Calculated properties

Q: What does hybrid DFT (HSE06) give for ScHfTaO6 (P42nm) (+4.5% uniaxial strain along [100], other dimensions held)?
A: The calculated band gap E$_{g}$ is 4.86 eV.

Q: What does LDA+SOC give for monoclinic lead chloride (PbCl$_{4}$) (C2/c)?
A: The calculated band gap E$_{g}$ is 1.42 eV.